| compound | symmetry | theory | calculated E_gap [eV] |
|---|---|---|---|
| yttrium nickel scandium oxide YNi₂ScO₆ | R3 | HSE06 | 2.56 |